DFT results

aluminum [Fm-3m], substitutional-interstitial Mo-H pair (Mo on the Al site), 108-site supercell, pair separation 4.35 Å, 1 common host neighbor, H coordinated by 4 Al
functional: r2SCAN
shortest hydrogen-aluminum distance: 1.84 Å

interstitial H solute at the Σ5 symmetric tilt grain boundary with boundary plane (310) and tilt axis [001] in L1_2-structured Al3Sc, solute coverage 1.89 atoms/nm²
functional: r2SCAN
shortest hydrogen-aluminum distance: 1.87 Å
shortest hydrogen-scandium distance: 2.03 Å
dilation normal to the GB plane relative to the clean GB: 0.05 Å